We ran r2SCAN+rVV10 on ordered CdTe0.25Se0.75 in P-43m and found that its magnetization M is 0.00 Bohr magnetons per atom. We ran r2SCAN+rVV10 on Br2ORb4 in I4/mmm and found that its magnetization M is 0.00 Bohr magnetons per atom. We ran r2SCAN on Y2AgCd in P4/mmm and found that its magnetization M is 0.00 Bohr magnetons per atom. When Na2P4SnZn3 in Cm is calculated with r2SCAN+rVV10, the magnetization M is 0.00 Bohr magnetons per atom.